Computed values

crystal  symmetry  method  calculated E_g [eV]
LaOs2Si2  I4/mmm  GGA-PBEsol  0.0
ScC2  P6/mmm  LDA  0.0